GaAs0.8125Sb0.1875–GaAs heterointerface, coherently strained to (110)-oriented GaAs by HSE06 + SOC -> conduction band lineup (GaAs measured from GaAs0.8125Sb0.1875) -0.0530 eV, valence band lineup (GaAs0.8125Sb0.1875 measured from GaAs) 0.316 eV, calculated E_g(GaAs0.8125Sb0.1875) 1.04 eV, calculated E_g(GaAs) 1.30 eV
β-Ga2O3–β-Al1.5Ga0.5O3 heterointerface, coherently strained to (001)-oriented β-Al0.5Ga1.5O3 by a dielectric-dependent hybrid + SOC -> conduction band lineup (β-Al1.5Ga0.5O3 measured from β-Ga2O3) 1.32 eV, calculated E_g(β-Ga2O3) 5.15 eV, calculated E_g(β-Al1.5Ga0.5O3) 6.75 eV
Al0.0625Ga0.9375As0.3125P0.6875–Al0.375Ga0.625As0.75P0.25 heterointerface, coherently strained to (110)-oriented Al0.375Ga0.625As0.75P0.25 by HSE06 + SOC -> conduction band lineup (Al0.375Ga0.625As0.75P0.25 measured from Al0.0625Ga0.9375As0.3125P0.6875) 0.0561 eV, valence band lineup (Al0.0625Ga0.9375As0.3125P0.6875 measured from Al0.375Ga0.625As0.75P0.25) 0.0256 eV, calculated E_g(Al0.0625Ga0.9375As0.3125P0.6875) 1.88 eV, calculated E_g(Al0.375Ga0.625As0.75P0.25) 1.97 eV
AlAs0.5625P0.4375–AlAs heterointerface, coherently strained to (001)-oriented GaAs by HSE06 + SOC -> conduction band lineup (AlAs measured from AlAs0.5625P0.4375) 0.210 eV, valence band lineup (AlAs0.5625P0.4375 measured from AlAs) -0.152 eV, calculated E_g(AlAs0.5625P0.4375) 1.91 eV, calculated E_g(AlAs) 1.97 eV
In0.3125Al0.6875As0.1875Sb0.8125–GaSb heterointerface, coherently strained to (110)-oriented InAs by HSE06 + SOC -> conduction band lineup (GaSb measured from In0.3125Al0.6875As0.1875Sb0.8125) -0.279 eV, valence band lineup (In0.3125Al0.6875As0.1875Sb0.8125 measured from GaSb) -0.308 eV, calculated E_g(In0.3125Al0.6875As0.1875Sb0.8125) 1.21 eV, calculated E_g(GaSb) 0.619 eV
CdTe–CdS0.25Te0.75 heterointerface, coherently strained to (001)-oriented CdTe by HSE06 + SOC -> conduction band lineup (CdS0.25Te0.75 measured from CdTe) -0.265 eV, valence band lineup (CdTe measured from CdS0.25Te0.75) 0.0585 eV, calculated E_g(CdTe) 1.27 eV, calculated E_g(CdS0.25Te0.75) 1.06 eV
In0.4375Al0.5625As0.75Sb0.25–In0.4375Al0.5625As heterointerface, coherently strained to (001)-oriented InP by HSE06 + SOC -> conduction band lineup (In0.4375Al0.5625As measured from In0.4375Al0.5625As0.75Sb0.25) -0.0726 eV, valence band lineup (In0.4375Al0.5625As0.75Sb0.25 measured from In0.4375Al0.5625As) 0.354 eV, calculated E_g(In0.4375Al0.5625As0.75Sb0.25) 1.25 eV, calculated E_g(In0.4375Al0.5625As) 1.53 eV
In0.125Al0.375Ga0.5As0.1875Sb0.8125/In0.1875Al0.8125As0.125Sb0.875 on In0.3125Ga0.6875Sb(001) by HSE06 + SOC -> conduction band lineup (In0.1875Al0.8125As0.125Sb0.875 measured from In0.125Al0.375Ga0.5As0.1875Sb0.8125) 0.474 eV, valence band lineup (In0.125Al0.375Ga0.5As0.1875Sb0.8125 measured from In0.1875Al0.8125As0.125Sb0.875) 0.229 eV, calculated E_g(In0.125Al0.375Ga0.5As0.1875Sb0.8125) 0.663 eV, calculated E_g(In0.1875Al0.8125As0.125Sb0.875) 1.37 eV
GaAs/Zn0.5625Cd0.4375S on Ge(110) by HSE06 + SOC (remark: this method failed a lab check: barrier for electrons) -> conduction band lineup (Zn0.5625Cd0.4375S measured from GaAs) -0.240 eV
GaSb–Cd0.3125Mg0.6875Se heterointerface, coherently strained to (110)-oriented GaSb by HSE06 + SOC (remark: this method failed a lab check: barrier for electrons) -> conduction band lineup (Cd0.3125Mg0.6875Se measured from GaSb) -0.160 eV
Al0.3125Ga0.6875As/GaP0.6875Sb0.3125 on GaAs(001) by HSE06 + SOC -> conduction band lineup (GaP0.6875Sb0.3125 measured from Al0.3125Ga0.6875As) 0.0758 eV, valence band lineup (Al0.3125Ga0.6875As measured from GaP0.6875Sb0.3125) -0.338 eV, calculated E_g(Al0.3125Ga0.6875As) 1.72 eV, calculated E_g(GaP0.6875Sb0.3125) 1.46 eV
InAs0.6875Sb0.3125–In0.75Ga0.25As0.5625Sb0.4375 heterointerface, coherently strained to (110)-oriented GaSb by HSE06 + SOC (remark: a layer has next to no gap) -> conduction band lineup (In0.75Ga0.25As0.5625Sb0.4375 measured from InAs0.6875Sb0.3125) 0.151 eV, valence band lineup (InAs0.6875Sb0.3125 measured from In0.75Ga0.25As0.5625Sb0.4375) 0.00469 eV, calculated E_g(InAs0.6875Sb0.3125) 0.0413 eV, calculated E_g(In0.75Ga0.25As0.5625Sb0.4375) 0.197 eV
In0.3125Al0.6875As0.1875P0.8125–GaAs heterointerface, coherently strained to (001)-oriented GaAs by HSE06 + SOC -> conduction band lineup (GaAs measured from In0.3125Al0.6875As0.1875P0.8125) -0.0654 eV, valence band lineup (In0.3125Al0.6875As0.1875P0.8125 measured from GaAs) -0.694 eV, calculated E_g(In0.3125Al0.6875As0.1875P0.8125) 2.06 eV, calculated E_g(GaAs) 1.30 eV
In0.75Ga0.25P–In0.625Ga0.375As heterointerface, coherently strained to (110)-oriented InP by HSE06 + SOC -> conduction band lineup (In0.625Ga0.375As measured from In0.75Ga0.25P) -0.292 eV, valence band lineup (In0.75Ga0.25P measured from In0.625Ga0.375As) -0.417 eV, calculated E_g(In0.75Ga0.25P) 1.26 eV, calculated E_g(In0.625Ga0.375As) 0.553 eV
In0.5625Ga0.4375As–In0.5Al0.5As heterointerface, coherently strained to (001)-oriented InP by HSE06 + SOC -> conduction band lineup (In0.5Al0.5As measured from In0.5625Ga0.4375As) 0.534 eV, valence band lineup (In0.5625Ga0.4375As measured from In0.5Al0.5As) 0.294 eV, calculated E_g(In0.5625Ga0.4375As) 0.601 eV, calculated E_g(In0.5Al0.5As) 1.43 eV
Zn0.375Cd0.625Se0.875Te0.125–Zn0.1875Cd0.5Mg0.3125S0.875Se0.125 heterointerface, coherently strained to (001)-oriented InP by HSE06 + SOC -> conduction band lineup (Zn0.1875Cd0.5Mg0.3125S0.875Se0.125 measured from Zn0.375Cd0.625Se0.875Te0.125) 0.293 eV, valence band lineup (Zn0.375Cd0.625Se0.875Te0.125 measured from Zn0.1875Cd0.5Mg0.3125S0.875Se0.125) 0.935 eV, calculated E_g(Zn0.375Cd0.625Se0.875Te0.125) 1.39 eV, calculated E_g(Zn0.1875Cd0.5Mg0.3125S0.875Se0.125) 2.62 eV
GaAs0.625P0.375/GaAs on GaAs(110) by HSE06 + SOC -> conduction band lineup (GaAs measured from GaAs0.625P0.375) -0.123 eV, valence band lineup (GaAs0.625P0.375 measured from GaAs) -0.121 eV, calculated E_g(GaAs0.625P0.375) 1.55 eV, calculated E_g(GaAs) 1.30 eV
In0.0625Al0.3125Ga0.625N–GaN heterointerface, coherently strained to (0001)-oriented GaN by HSE06 + SOC -> conduction band lineup (GaN measured from In0.0625Al0.3125Ga0.625N) -0.165 eV, calculated E_g(In0.0625Al0.3125Ga0.625N) 3.47 eV, calculated E_g(GaN) 3.22 eV
β-Ga2O3–β-Al0.25Ga1.75O3 heterointerface, coherently strained to (001)-oriented β-Ga2O3 by a dielectric-dependent hybrid + SOC -> conduction band lineup (β-Al0.25Ga1.75O3 measured from β-Ga2O3) 0.177 eV, calculated E_g(β-Ga2O3) 5.04 eV, calculated E_g(β-Al0.25Ga1.75O3) 5.23 eV
Al0.75Ga0.25As/In0.125Al0.6875Ga0.1875As on GaAs(001) by HSE06 + SOC -> conduction band lineup (In0.125Al0.6875Ga0.1875As measured from Al0.75Ga0.25As) -0.0111 eV, valence band lineup (Al0.75Ga0.25As measured from In0.125Al0.6875Ga0.1875As) -0.0798 eV, calculated E_g(Al0.75Ga0.25As) 1.96 eV, calculated E_g(In0.125Al0.6875Ga0.1875As) 1.87 eV
In0.125Al0.375Ga0.5N–Al0.125Ga0.875N heterointerface, coherently strained to (0001)-oriented ZnO by HSE06 + SOC -> conduction band lineup (Al0.125Ga0.875N measured from In0.125Al0.375Ga0.5N) 0.0267 eV, calculated E_g(Al0.125Ga0.875N) 3.25 eV
In0.1875Al0.3125Ga0.5As–In0.5Al0.3125Ga0.1875As0.3125P0.6875 heterointerface, coherently strained to (001)-oriented InP by HSE06 + SOC -> conduction band lineup (In0.5Al0.3125Ga0.1875As0.3125P0.6875 measured from In0.1875Al0.3125Ga0.5As) 0.153 eV, valence band lineup (In0.1875Al0.3125Ga0.5As measured from In0.5Al0.3125Ga0.1875As0.3125P0.6875) 0.279 eV, calculated E_g(In0.1875Al0.3125Ga0.5As) 1.14 eV, calculated E_g(In0.5Al0.3125Ga0.1875As0.3125P0.6875) 1.58 eV
Al0.8125Ga0.1875As–Al0.1875Ga0.8125As0.625P0.375 heterointerface, coherently strained to (001)-oriented GaAs by HSE06 + SOC -> conduction band lineup (Al0.1875Ga0.8125As0.625P0.375 measured from Al0.8125Ga0.1875As) 0.104 eV, valence band lineup (Al0.8125Ga0.1875As measured from Al0.1875Ga0.8125As0.625P0.375) -0.251 eV, calculated E_g(Al0.8125Ga0.1875As) 1.97 eV, calculated E_g(Al0.1875Ga0.8125As0.625P0.375) 1.82 eV
In0.9375Ga0.0625P–In0.5625Al0.4375As heterointerface, coherently strained to (110)-oriented InP by HSE06 + SOC -> conduction band lineup (In0.5625Al0.4375As measured from In0.9375Ga0.0625P) 0.174 eV, valence band lineup (In0.9375Ga0.0625P measured from In0.5625Al0.4375As) -0.225 eV, calculated E_g(In0.9375Ga0.0625P) 1.35 eV, calculated E_g(In0.5625Al0.4375As) 1.30 eV